Computed values

Within PBEsol, Li11Mg intermetallic (P-6m2) is found to have a lattice constant a of 3.040 Å and a lattice constant c of 30.51 Å.

Within r²SCAN, a cadmium atom occupying a sodium lattice site (Cd_Na) in sodium lutetium sulfide NaLuS2 (R-3m) (1 in 7) is found to have a lattice constant a of 3.870 Å, an average distance from the impurity site to the 6 nearest atoms of 2.848 Å and a volumetric strain based on volume per atom of -0.314 %.